transition-state theory on HSE06-D3(BJ)//r2SCAN+rVV10 with a CCSD(T) cluster correction predicts that the reaction SiH3CH3(g) → SiH2CH3* + H* (dissociative adsorption) at the two atoms of one dimer (bare Si and bare Si) on chlorine-passivated (2×1) reconstruction of the silicon (001) surface, outside the reaction site (2.36 nm² cell) (remark: r2SCAN+rVV10 missed its lab check on barriers) has a common logarithm of the barrier-crossing frequency per free site, in s⁻¹, from the gas at 1 Torr and 400 °C of 3.8, a common logarithm of the barrier-crossing frequency per free site, in s⁻¹, from the gas at 1 Torr and 600 °C of 3.3, a common logarithm of the barrier-crossing frequency per free site, in s⁻¹, from the gas at 1 Torr and 800 °C of 3.1, a common logarithm of the barrier-crossing frequency per free site, in s⁻¹, from the gas at 1 Torr and 1000 °C of 3.0, a log₁₀ of the first-order rate constant for reaction from the adsorbed state, in s⁻¹, at 400 °C of 9.7 and a log₁₀ of the first-order rate constant for reaction from the adsorbed state, in s⁻¹, at 600 °C of 10.3.
optB88-vdW//r2SCAN+rVV10 predicts that the reaction [C5H7O2]* + Hf(OtBu)4 → OtBu* + [C5H7O2]Hf(OtBu)3* (Hf(OtBu)4 = tetrakis(tert-butoxo)hafnium) at a full inhibitor layer of acetylacetone (enol) (bound by Hacac + OH* → C5H7O2* + H2O; 3.3 per nm²), less one molecule per cell, on amorphous HfO2 surface bearing 6.7 OH groups per nm² (1.19 nm² cell) (remark: not checked against measurements; an unconfirmed saddle; one patch of a glass that a learned potential made) has an apparent activation energy relative to the separated reactants of 0.55 eV.
CCSD(T)//ωB97X-D3(BJ) predicts that the gas-phase dissociation GeMe2Cl2 → GeMe2Cl + Cl (remark: not checked against measurements) has a bond dissociation energy (BDE) at 0 K of 4.30 eV.
r²SCAN gives a Ga atom (bonded to 4 O; 3.89 Å from the defect) at an O vacancy (charge +2; the missing O was bonded to 1 Ga and 3 Zn; nearest metals Zn at 2.2 Å, Ga at 2.5 Å, Zn at 2.6 Å, Zn at 2.7 Å and Zn at 3.4 Å) in amorphous In-Ga-Zn oxide (In:Ga:Zn = 1:3:6) (remark: not checked against measurements; a learned potential made the glass; without the cell's charged background, about 0.2 eV higher per unit of positive charge; with the core hole its sign may differ) a Ga 1s XPS binding energy shift (initial-state approximation) referenced to the mean of all Ga sites in the defect-free film of -0.01 eV and a Ga 1s binding energy shift without final-state effects, relative to the same atom in the absence of the defect of 0.03 eV.
rev-vdW-DF2 gives Cu3Au-type TiZn3 a maximum phonon frequency without LO-TO splitting of 271 cm^-1, a zero-point vibrational energy of 0.029 eV/atom and a molar vibrational entropy at 298 K (per mole of formula units) of 136.8 J/(mol K).
LDA gives rutile-type TiO2 with 1 substitutional Bi on the Ti sublattice and 1 interstitial H per 8-formula-unit cell (lowest arrangement found, stress-free, space group P1, the ideal rutile cell's axes a ≤ b) (remark: the same calculation in r2SCAN+rVV10 missed its lab check; the cell is polar, so this may be a frozen ferroelectric's response; undoped rutile TiO2 comes out much too soft) an ω_soft (E ∥ a) of 204 cm^-1, a frequency of the b-polarised soft phonon of 123 cm^-1, a soft phonon frequency for polarization along c of 107 cm^-1, a fractional soft-mode contribution to ε_ion along a of 0.37, a Δε_soft/ε_ion along b of 0.10 and a fractional soft-mode contribution to ε_ion along c of 0.23.
transition-state theory on rev-vdW-DF2//r2SCAN+rVV10 (no better than guessing on published processes) gives the initial uptake of dicarbonyl(methylcyclopentadienyl)(nitrosyl)molybdenum after the inhibitor bis(dimethylamino)dimethylsilane (100 Pa; a full layer wherever it stays) on bare W(110) versus amorphous Si3N4 with 4.3 NH2 and 4.3 NH per nm² (precursor at 10 Pa) (remark: this method missed its lab check on sticking probabilities; first steps on ideal surfaces, not a film's selectivity; one patch of a glass that a learned potential made; the slab has a lower form; this approach missed its lab check on selectivity; uptake on W(110) is rough) a log10 of the relative uptake rate on W(110) versus Si3N4 at 150 °C of 7.4, a log10 of the relative uptake rate on W(110) versus Si3N4 at 250 °C of 5.3 and a log10 of the relative uptake rate on W(110) versus Si3N4 at 350 °C of 3.9.
rev-vdW-DF2 on r2SCAN+rVV10 geometries predicts that one Ar atom in hydrogenated amorphous silicon, with 10% H (modelled as H12Si108) (at one cell's bottleneck, in a ring of 16 Si atoms, centred 1.36 Å from the nearest atom of the undisturbed glass, closest contact Ar to H 2.23 Å) (remark: not checked against measurements; a learned potential made the glass) has an energy barrier for permeation from the gas phase to the highest saddle point on the most favourable path through the glass of 1.91 eV and a diffusion energy barrier ΔE_diff (top of the easiest pathway through the glass, with the lowest-energy site as zero) of 1.73 eV.
r²SCAN gives a Ga atom (bonded to 4 O; 3.89 Å from the defect) at an O vacancy (charge +2; the missing O was bonded to 3 Ga; nearest metals Ga at 2.3 Å, Ga at 2.4 Å, Ga at 2.7 Å, Ga at 3.0 Å and Ga at 3.3 Å) in amorphous Ga2O3 (a-Ga2O3) (remark: not checked against measurements; a learned potential made the glass; without the cell's charged background, about 0.2 eV higher per unit of positive charge; with the core hole its sign may differ) a Ga 1s XPS binding energy shift (initial-state approximation) referenced to the mean of all Ga sites in the defect-free film of 0.30 eV and a Ga 1s binding energy shift without final-state effects, relative to the same atom in the absence of the defect of -0.04 eV.
r2SCAN+rVV10 gives the reaction O-HfI3* + H2O → O-HfI2(OH)* + HI (co-reactant's ligand exchange; following O-H* + HfI4 → O-HfI3* + HI; the grafted Hf is bonded to one O and one OH of the surface) on α-cristobalite SiO2(101) with single silanols (one OH per surface Si) at 4.9 per nm² (1.63 nm² cell) an interatomic distance of the newly created Hf-O bond in the reaction product of 1.97 angstrom.
PBEsol predicts that polar orthorhombic (Pca21) HfO2 with Te on 6.25% of the cation sites (stress-free, one quasi-random Hf30Te2O64 cell, single domain, axis 1 the long one and 3 along the polarization as counted from fluorite) (remark: not checked against measurements) has a C44 of 90 GPa, a C55 of 91 GPa and a C66 of 125 GPa.
rev-vdW-DF2 predicts that the reaction Ti(N(CH3)2)3(Cp)* + H* → Ti(N(CH3)2)2(Cp)* + HN(CH3)2* on Al-terminated γ-TiAl(110) (remark: this method puts whole depositions too far uphill) has a ΔE_rxn (species adsorbed separately) of -1.21 eV.
harmonic transition-state theory on rev-vdW-DF2 predicts that the dissociation of adsorbed BH3 into adsorbed BH2 and H on Ir(111) (remark: this method missed its lab check on barriers; the saddle is mainly another motion than the bond's breaking; further bonds break past the saddle) has a log₁₀ of the forward rate constant k_f (s⁻¹) at 200 °C of 12.9, a log₁₀ of the forward rate constant k_f (s⁻¹) at 300 °C of 13.0, a log₁₀ of the forward rate constant k_f (s⁻¹) at 400 °C of 13.0, a log10 of the reverse rate constant in s⁻¹ at 300 °C, per site at unit coverages of 12.4 and a base-10 logarithm of the reactive sticking coefficient at 300 °C of 0.0.
optB88-vdW//r2SCAN+rVV10 predicts that MoOCl4 adsorbed on a full inhibitor layer of acetic acid (bound by AcOH → C2H3O2* + ½ H2; 7.4 per nm²), less one molecule per cell, on clean W(110) (1.48 nm² cell) (remark: not checked against measurements; the adsorbed precursor is ionized, so this holds only at about one per cell) has an adsorption energy of the intact molecule, negative when bound of -2.29 eV.
RPBE on r2SCAN+rVV10 geometries predicts that one Pt atom on free-standing graphene with a six-atom hole (one ring) whose 6 rim atoms each carry one H (remark: the same calculation in r2SCAN+rVV10 missed its lab check) has a binding strength at the deepest site, measured from the isolated atom (positive if bound) of 1.66 eV, a relative energy of the permeation transition state (reference: isolated atom) of -0.53 eV, an energy of the lowest-energy site referenced to the adatom on the pristine sheet of -0.57 eV and an E_TS for penetration vs. adatom on the pristine sheet of 0.56 eV.
ωB97M-V/SMD//B3LYP-D4 gives the aqueous cleavage of the Si-O bond of SiF3-OB(OH)3⁻ (a cluster model of borosilicate glass) by F⁻ (3 further explicit waters, etchant at 1 mol/L, associative path) (remark: this method missed its lab check; continuum solvation is poor at so high a charge) a ΔE(IM3, adduct) relative to separated reactants of -95.0 kJ mol⁻¹, an electronic energy ΔE of transition state 4 (Si–O bond rupture) referenced to the free reactants of -61.7 kJ mol⁻¹ and an electronic energy of the post-reaction complex with respect to the separated reactants of -84.5 kJ mol⁻¹.